According to r²SCAN-D4//ωB97X-D3(BJ), the gas-phase ion-pair formation e⁻ + WO2(NMe2)2 → WO(NMe2)2⁺ + O⁻ + e⁻ (remark: not checked against measurements) has a thermochemical threshold energy at 0 K of 12.07 eV.

According to ωB97M-V//ωB97X-D3(BJ), a reaction intermediate of GaF3 + Al(CH3)2Cl → GaClF2 + Al(CH3)2F (ligand exchange, gas phase) (singlet, both breaking and forming bonds present) (remark: not checked against measurements) has an enthalpy at 298 K relative to the separated reactants of -189.0 kJ/mol.

At the PBEsol level, polar orthorhombic (Pca21) HfO2 with La on 6.25% of the cation sites and F on 3.12% of the anion sites (stress-free, one quasi-random Hf30La2O62F2 cell) (remark: not checked against measurements) shows a mean optical permittivity of 5.05.

According to DD-PBE0 on r²SCAN geometries, amorphous SnO2 with one added Al atom (ε_F = E_g/2, referenced to the VBM) (remark: not checked against measurements; a learned potential made the glass) has a most stable charge state of 3 e.

At the transition-state theory on r²SCAN+rVV10 level, the reaction [CH3O3S]* + Mo(CO)6 → [CH3O3S]Mo(CO)5* + CO at a full inhibitor layer of methanesulfonic acid (bound by MeSO3H → CH3SO3* + ½ H2; 5.9 per nm²) on pristine Mo(110) (A = 1.54 nm², P = 10 Pa) (remark: not checked against measurements; with estimated vibrations) shows a Arrhenius activation energy of the reaction from the adsorbed state (250 °C) of 1.26 eV, a log10 of the prefactor of the reaction from the adsorbed state in s⁻¹ (250 °C) of 9.0, a log10 of the rate constant of the reaction from the adsorbed state in s⁻¹ (250 °C) of -3.2, a log10 of the reverse rate constant in s⁻¹ (250 °C) of 5.2 and a log10 of the reaction probability per collision (250 °C) of -16.0.

According to PBE0-D3(BJ)/SMD//B3LYP-D4 with 12 explicit outer waters, the ligand-exchange equilibrium [Sn(H2O)5]²⁺ + C3H4N2 ⇌ [Sn(C3H4N2)(H2O)3]²⁺ + 2 H2O in water (ligand, in any protonation state: pyrazole) (remark: the same calculation in ωB97M-V/SMD missed its lab check; the method's mean absolute error on like measurements is 2.2 log units) has a log10 of the binding constant at 25 °C of -0.1.

According to HSE06, the vacancy-tungsten pair (Vac_In–W_In) in GaInO4Zn [P2/m, No. 10] (Ga and Zn ordered in rows, charge +1, spin 1/2, on the In site with 6 O at a mean 2.19 Å and the In site with 6 O at a mean 2.19 Å, about C1 symmetry, nucleus: In with 6 O at 2.09 to 2.28 Å, 2.23 Å from the atom with the most spin) has a quadrupole coupling eQVzz/h of ¹¹⁵In of 162 MHz, a field-gradient asymmetry η of 0.58, a net spin on the atom (in its Voronoi cell) of -0.005 electrons, a net s spin on the atom (in its PAW sphere) of -0.003 electrons and a net p spin on the atom (in its PAW sphere) of -0.005 electrons.

According to transition-state theory on r²SCAN+rVV10, the reaction MoO2Br2 → MoO2Br* + Br* at a full inhibitor layer of butanethiol (bound by BuSH → C4H9S* + ½ H2; 5.6 per nm²), less one molecule per cell, on bare TiN(100) (1.78 nm² cell, gas at 10 Pa) (remark: not checked against measurements; from a constrained structure, not a true saddle; its electronic state is in doubt; other bonds change too; the inhibitors move aside, over an unknown barrier; the reference layer relaxed to a lower form; the top may be a constrained point on the way into the layer; with estimated vibrations) has a log10 of the net rate per site in s⁻¹, ignoring competing reactions (250 °C) of -2.7, a log10 of the net rate per site in s⁻¹, ignoring competing reactions (400 °C) of -2.4 and a log10 of the net rate per site in s⁻¹, ignoring competing reactions (550 °C) of -2.1.

According to r²SCAN+rVV10, a perovskite cell of 8 CaTiO3 units with 3 of its titanium atoms replaced by hafnium (space group P1, single quasi-random configuration, relaxed stress-free cell, referred to pseudocubic axes a ≤ b ≤ c) (remark: not checked against measurements) has a lattice constant a of 3.872 Å, a lattice constant b of 3.880 Å, a lattice constant c of 3.882 Å, a volume per formula unit of 58.30 Å³, a mean bond angle at the anions that join octahedra of 150.6 degrees and a largest deviation of a cell angle from 90° of 1.4 degrees.

According to r²SCAN+rVV10, the etch step CHF3(g) → CHF (on 3 Ti) + 2 F (each on 3 Ti) (CHF3 breaking its C-F bond) on pristine Ti(0001) surface (in-plane supercell area: 1.19 nm2) (remark: r2SCAN+rVV10's magnetism here may be an artefact) has a zero-point correction to the activation barrier (from the adsorbed state) of -0.06 eV, a zero-point correction to the transition-state energy (relative to the separated reactants) of -0.06 eV, a zero-point correction to the adsorption energy before reaction of 0 eV and a zero-point correction to the reaction energy (from the separated reactants to the product) of -0.13 eV.

According to PBEsol, an ordered alloy with Sb on 1 of 16 Si sites in Si [Fd-3m] (neutral Si15Sb cell of symmetry F-43m) has a mean lattice constant a (of the host's cell) of 5.488 Å.

At the optB88-vdW//rev-vdW-DF2 level, SiHCl adsorbed on the Si-terminated Mo3Si(110) surface (remark: the same calculation in rev-vdW-DF2 missed its lab check; some starts fell apart, so it may be short-lived) shows a formation energy (against SiH4(g), HCl(g) and H2(g)) of -1.71 eV.

According to r²SCAN+rVV10, tetragonal (P42/nmc) Hf0.5Zr0.5O2 with uncompensated vacancies on 1.56% of the O sites (clamped to the polar phase's (001) plane at -2% biaxial strain, in its own lowest orientation, one quasi-random Hf16Zr16O63 cell) has a mean Bader charge of Hf of 2.74 e, a mean Bader charge of Zr of 2.62 e and a mean Bader charge of O of -1.36 e.

According to r²SCAN on r²SCAN+rVV10 geometries, substitutional Al on the Hf site with a paired O vacancy at the 180° domain boundary on the (010) plane in polar Pca2₁ Hf0.5Zr0.5O2 (wall retaining the tetragonal pattern and polar-layer alignment and moving with O kept inside its cation tetrahedron, layer-by-layer cation order along [001], q = +1, defect at reduced coordinates (0, 0, 0) and (-0.25, -0.25, 0.25) of the nonpolar parent structure, 3-fold oxygen site, 53 Å² of wall per defect) (remark: not checked against measurements) has a barrier for the same area of wall without the defect of 0.158 eV.

At the r²SCAN on HSE06 geometries level, the vacancy-oxygen pair (Vac_C–O_C) in cubic diamond (C) (charge 0, spin 1, about C3v symmetry, nucleus: C with 4 C at 1.54 to 1.55 Å, 2.45 Å from the atom with the most spin, mean of 6 alike) (remark: in a test radical the isotropic part was over 25% off the all-electron value) shows an isotropic ¹³C hyperfine coupling a of 15.6 MHz and an axial ¹³C hyperfine coupling b (A∥ = a + 2b) of 2.04 MHz.

At the r²SCAN+rVV10 level, free-standing h-BN monolayer with one hexagonal ring removed and its 6 rim atoms each terminated with one H, plus one Ag adatom (at the first-order saddle point of the penetration path) shows a distance from the sheet's mid-plane of 0.31 Å, a Bader charge of Ag of 0.09 e, a Hirshfeld moment of Ag of 0.47 μB, a net spin moment of 1 μB, a shortest Ag-H distance of 2.10 Å and a deformation energy of the sheet of 0.52 eV.

At the rev-vdW-DF2//r²SCAN+rVV10 level, (dimethylamino)trimethylsilane adsorbed on α-cristobalite SiO2(101) surface with 4.9 OCH3 groups per nm² (1.63 nm² periodic slab model) (remark: not checked against measurements; a lower, reacted state exists) shows a molecular adsorption energy (negative if bound) of -0.38 eV.

At the LDA level, a B1-MgO/B1-CaO (111) superlattice (sublayers of 1 and 1 cation planes, respectively, stress-free R-3m structure) (remark: not checked against measurements) shows a calculated band gap of 4.25 eV.

According to r2SCAN, zinc interstitial migration in CTa [Fm-3m, No. 225] (remark: not checked against measurements) has a migration barrier (in all three dimensions) of 2.23 eV and a solution energy at the highest saddle (against bulk Zn) of 10.32 eV.

At the ωB97X-D3(BJ) level, the gas-phase ligand exchange SiH2Cl2 + Al(N(CH3)2)3 → SiHCl2N(CH3)2 + AlH(N(CH3)2)2 shows a Si-N distance (new bond in the first product) of 1.69 Å, a Si-N Mayer bond order (new bond in the first product) of 1.24, a Hirshfeld charge on the Si in the first product of 0.37 e, a Al-H distance (new bond in the second product) of 1.58 Å, a Al-H Mayer bond order (new bond in the second product) of 0.98 and a Hirshfeld charge on the Al in the second product of 0.53 e.

According to r2SCAN, interstitial Al in CuAl [C2/m] (cell with β = 125°) (remark: not checked against measurements; its lowest form is Al on Cu's site plus Cu interstitial) has a migration volume (along c) of -2.8 Å³, a Vineyard attempt frequency (along c) of 330 THz and a magnitude of the saddle's imaginary frequency (along c) of 2.8 THz.

At the transition-state theory on rev-vdW-DF2//r²SCAN+rVV10 level, methoxo(methyl)bis(methylcyclopentadienyl)hafnium adsorbed on hydroxylated ZrO2(-111) in the monoclinic phase, with 4.5 bridging OH/nm² (A = 1.33 nm², P = 10 Pa) (remark: not checked against measurements; includes a rearrangement of the surface) shows a log10 of the equilibrium fractional coverage by the intact molecule, ignoring reactions (250 °C) of -7.0.

At the RPBE//r²SCAN+rVV10 level, the ligand transfer F* + Hacac → acac* + HF, which hands acac to a top Sc atom (originally bonded to 5 F) on fivefold site on the (100) surface of ScF3 (in-plane supercell area: 1.62 nm2) (remark: r2SCAN+rVV10 missed its lab check on barriers; a higher saddle may lie on the way; a lower path may exist) shows an activation barrier (from the adsorbed state) of 1.40 eV, a transition-state energy (relative to the separated reactants) of 0.66 eV, a reverse barrier (from the adsorbed products) of 1.15 eV and an overall barrier (largest rise from any state to a later one, desorption included) of 1.40 eV.

According to ωB97M-V/C-PCM//B3LYP-D4, neutral Ga–N bond hydrolysis in Ga(OH)2(H2O)–NHGa(OH)2(H2O) (GaN cluster model) in water (hydrolysis in pure water, 3 additional explicit water molecules) (remark: this method missed its lab check; the metal has fewer neighbors than in many solids, so may react far more easily than its film; the metal may hold too few waters; ωB97M-V's barriers on metals are below measured ones; forms with a further bridge, which can be much lower, were left out) has a Gibbs energy barrier at 25 °C (largest rise from the reactants or any minimum reached first) of 45.4 kJ/mol and a log10 of the Eyring rate per bond in s⁻¹ (25 °C, in pure water) of 4.8.

At the PBE0-D3(BJ)//ωB97X-D3(BJ) level, the dissociative (e,2e) reaction of gas-phase CrOCl2 leading to neutral CrCl2 and the O⁺ ion (remark: not checked against measurements) shows a thermochemical threshold energy at 0 K of 18.28 eV.

At the r²SCAN-D4//ωB97X-D3(BJ) level, the TiCl4·(CH3)2NNH2 adduct preceding gas-phase protolysis to Ti(CH3N(CH3)NH)Cl3 and HCl (total electron spin 0) (remark: not checked against measurements) shows an enthalpy at 298 K relative to the separated reactants of -70.4 kJ/mol.

According to HSE06 on r²SCAN geometries, an In atom (bonded to 6 O; 3.92 Å from the defect) at interstitial H (charge -1; as a hydroxyl; nearest metals Ga at 2.4 Å, In at 2.5 Å, In at 2.6 Å, Zn at 2.7 Å and In at 3.0 Å) in amorphous In-Ga-Zn oxide (In:Ga:Zn = 2:1:1) (remark: such values missed their lab check, which had only other elements; a learned potential made the glass; it may ionize in a larger cell; metals trap two of the electrons, and in HSE06 such forms are almost never as stable as charge +1) has a quadrupole coupling C_Q of ¹¹⁵In of -236 MHz.

At the ωB97X-D3(BJ) level, gaseous Si(CH3)3(OSiF(OSiH3)2) shows a dipole moment of 2.64 D.

At the PBE0-D3(BJ)//ωB97X-D3(BJ) level, the gas-phase dissociative ionization e⁻ + CuH(dmap) → CuH⁺ + dmap + 2 e⁻ (dmap: 1-dimethylamino-2-propoxo) (remark: not checked against measurements) shows a thermochemical threshold energy at 0 K of 11.97 eV.

At the transition-state theory on HSE06-D3(BJ)//r²SCAN+rVV10 with a ωB97M-V cluster correction level, the reaction SiH2Cl2(g) → SiH2Cl* + Cl* (dissociative adsorption) at the two atoms of one dimer (bare Si and bare Si) on otherwise H-covered Si(001)-2×1, with one C atom just under the site (2.36 nm² cell) (remark: r2SCAN+rVV10 missed its lab check on barriers) shows a log10 of the rate constant of crossing the barrier in s⁻¹ (from the adsorbed state, 800 °C) of 11.4 and a log10 of the rate constant of crossing the barrier in s⁻¹ (from the adsorbed state, 1000 °C) of 11.5.

At the ωB97M-V//ωB97X-D3(BJ) level, gaseous MoCp(OMe)2 (name: (cyclopentadienyl)dimethoxomolybdenum) (remark: spin-contaminated) shows a change in the cation's energy on relaxing from the neutral's geometry of -0.50 eV.

At the RPBE on rescaled rev-vdW-DF2 geometries level, subsurface H_i in Ru(0001) (weakest-bound of 6 H_ads per cell (10.5 nm⁻²) taken to its lowest-energy site with depth between 2.15 and 4.3 Å, the rest remaining H_ads) (remark: the same calculation in rev-vdW-DF2 missed its lab check on pure metals; reference state: metastable, as a structure with another adatom moved lies lower) shows an energy relative to H on the surface of 0.85 eV.